{"compound": "Fm-3m KCl (100) grown on Fm-3m RbF (100)", "method": "r2SCAN+rVV10", "interfacial work of separation [J/m²]": 0.193, "minimum interfacial distance [angstrom]": 2.92, "interfacial dipole [eV]": 0.506}
{"compound": "P63mc BeO(10-10) on Pnma MgB4(001)", "method": "r2SCAN+rVV10", "interfacial work of separation [J/m²]": 1.45, "minimum interfacial distance [angstrom]": 2.07, "interfacial dipole [eV]": -0.264}
{"compound": "Pm-3n Mo3Si (100) grown on P63/mcm Ti5Si3 (10-10)", "method": "r2SCAN+rVV10", "interfacial work of separation [J/m²]": 4.42, "minimum interfacial distance [angstrom]": 2.36, "contact potential difference [eV]": 0.487}
{"compound": "P63mc CdS (11-20) grown on Ia-3 Sc2O3 (100)", "method": "r2SCAN+rVV10", "interfacial work of separation [J/m²]": 1.03, "minimum interfacial distance [angstrom]": 2.10, "interfacial dipole [eV]": 1.61}
{"compound": "Fm-3m Ir(111) on P63/mmc Os(0001)", "method": "r2SCAN+rVV10", "interfacial work of separation [J/m²]": 6.64, "minimum interfacial distance [angstrom]": 2.68, "contact potential difference [eV]": 0.150}
{"compound": "Fm-3m BaF2 (110) grown on Pm-3m Sr3BiN (110)", "method": "r2SCAN+rVV10", "interfacial work of separation [J/m²]": 0.688, "minimum interfacial distance [angstrom]": 2.37, "interfacial dipole [eV]": -0.769}
{"compound": "Pm-3m BaNbO3 (110) grown on R-3 BaSnF6 (01-12)", "method": "r2SCAN+rVV10", "remark": "this method failed a lab check: work of separation", "interfacial work of separation [J/m²]": 2.13}
{"compound": "P6/mmm HfB2(0001) on P63mc AlN(0001)B, fit 2", "method": "r2SCAN+rVV10", "remark": "this method failed a lab check: work of separation", "interfacial work of separation [J/m²]": 4.72}
{"compound": "P21/c TaON (100) grown on Pcca BiGaO3 (100), fit 2", "method": "r2SCAN+rVV10", "interfacial work of separation [J/m²]": 1.75, "minimum interfacial distance [angstrom]": 1.97, "interfacial dipole [eV]": 2.00}
{"compound": "Fd-3m YPt2 (110) grown on F-43m ZnS (110)", "method": "r2SCAN+rVV10", "remark": "this method failed a lab check: work of separation", "interfacial work of separation [J/m²]": 1.52}
{"compound": "P6/mmm BaAg5(11-21) on I4/mmm TiAl3(112)", "method": "r2SCAN+rVV10", "interfacial work of separation [J/m²]": 1.86, "minimum interfacial distance [angstrom]": 2.62, "contact potential difference [eV]": -0.940}
{"compound": "Fm-3m BaO (100) grown on Pnma Ba3GeO (010)", "method": "r2SCAN+rVV10", "interfacial work of separation [J/m²]": 0.639, "minimum interfacial distance [angstrom]": 2.56}
{"compound": "Pm-3m YZn(110) on P63mc AlN(11-20)", "method": "r2SCAN+rVV10", "remark": "this method failed a lab check: work of separation", "interfacial work of separation [J/m²]": 1.82}
{"compound": "Fm-3m Au (111) grown on R-3c NdAlO3 (11-20)", "method": "r2SCAN+rVV10", "remark": "this method failed a lab check: work of separation", "interfacial work of separation [J/m²]": 0.825}
{"compound": "Fm-3m Co2FeAl (110) grown on Fm-3m NaCl (100), fit 3", "method": "r2SCAN+rVV10", "remark": "this method failed a lab check: work of separation", "interfacial work of separation [J/m²]": 0.327}
{"compound": "P-3m1 MgCl2(0001) on R-3 In6WO12(12-3-1), fit 2", "method": "r2SCAN+rVV10", "interfacial work of separation [J/m²]": 0.311, "minimum interfacial distance [angstrom]": 1.95, "interfacial dipole [eV]": 1.44}